Calculated properties

crystal & system & method & remark & trap energy E$_{T}$ − E$_{V}$ for the +3/+1 transition, with respect to the a-InGaZnO$_{4}$ valence band [eV] \\
\hline
V_O with added H near the a-SiO$_{2}$/a-InGaZnO$_{4}$ interface (model 2) & depth in a-SiO$_{2}$ = 5.7 Å, relative to interface 1 & HSE06 & one site in one model; the passivant doesn't stay bonded at the defect; its depth differs with its charge; this method missed its lab check & 2.04 \\